Computed values

Formula, Symmetry, Case, Method, Remark, γ_surf [J m-2]
Co6ScTi5, "Immm, orthorhombic", "(001)-oriented surface, 18.9 Å slab", r2SCAN+rVV10, doubtful: it includes the strain energy of another functional's geometry, 2.70
Ir3Zn, "Imm2, orthorhombic", "(100)-oriented surface, 5.4 Å slab", PET-OMat-S (machine-learned potential), -, 2.34